| compound | symmetry | case | method | remark | result |
|---|---|---|---|---|---|
| manganese gallium iridium oxide (MnGaIrO$_{6}$) | C2/c, No. 15 | - | r²SCAN+U | - | EFG tensor eigenvalue V$_{zz}$ for Mn -1.88 ×10²¹ V/m²; EFG asymmetry (Mn) 0.85; Mn quadrupolar coupling constant C$_{Q}$ (absolute value) 15.0 MHz; highest pure quadrupole resonance frequency of manganese 4.07 MHz |
| Nb2Fe3Ir | R-3m | - | r2SCAN | - | EFG tensor eigenvalue V$_{zz}$ for Ir -6.12 ×10²¹ V/m²; EFG asymmetry (Ir) 0.00; Ir quadrupolar coupling constant C$_{Q}$ (absolute value) 121 MHz; highest pure quadrupole resonance frequency of iridium 60.4 MHz |
| titanium tin oxide (TiSn$_{3}$O$_{8}$) | Immm, No. 71 | Ti$_{\mathrm{i}}$ center | r²SCAN with HSE06 band edges | further charges may be stable | classical nonradiative hole-trapping barrier (defect charge +3 before capture) 0.33 eV |
| orthorhombic KH$_{2}$PO$_{4}$ | - | temp. 300 K | r2SCAN | - | percentage share of four-phonon interactions in the scattering of heat-conducting phonons 11 |
| Fm-3m RbI(110) on Pn-3m SiC2N4(110) | - | - | r²SCAN+rVV10 with HSE06 band edges | - | barrier height for holes going from RbI to SiC$_{2}$N$_{4}$ 1.47 eV; barrier height for electrons going from SiC$_{2}$N$_{4}$ to RbI 0.52 eV |
| LiSr$_{2}$Be(B$_{2}$O$_{5}$)(BO$_{3}$) | P2$_{1}$/c, No. 14 | temp. 300 K | r2SCAN | - | anharmonic linewidth/frequency (heat-capacity-weighted, %) 4.1 |
| Bi (0001)/Al$_{2}$O$_{3}$ (100) (β-gallia type) | - | - | r²SCAN+rVV10 | - | interfacial distance 3.21 Å |
| Ni-Ru-Rh compound NiRuRh$_{4}$ | Pmmm, No. 47 | - | r²SCAN + spin-orbit coupling | - | MAE/V 0.61 MJ/m³; magnetic anisotropy ΔE 0.10 meV per magnetic atom |
| orthorhombic Nb-Fe-Pd compound NbFePd4 | Pmmm | - | r²SCAN + spin-orbit coupling | - | Fe orbital moment for magnetization along the c axis 0.071 μ_B; Fe orbital moment for magnetization along the b axis 0.065 μ_B |
| Na | Im-3m | - | vdW-DF-cx | - | second-order elastic constant C$_{33}$ 7.9 GPa |
| CaYIr2Ge4 | Immm | 193Ir Mössbauer spectrum | r2SCAN | - | quadrupole splitting (QS) at the Ir site -3.21 mm/s; EFG tensor eigenvalue V$_{zz}$ for Ir -20.5 ×10²¹ V/m²; EFG asymmetry (Ir) 0.31 |
| EuAu2Si2 | I4/mmm | - | r2SCAN | - | Au quadrupolar coupling constant C$_{Q}$ (absolute value) 115 MHz; highest pure quadrupole resonance frequency of gold 57.4 MHz; EFG tensor eigenvalue V$_{zz}$ for Si 0.10 ×10²¹ V/m²; EFG asymmetry (Si) 0.23 |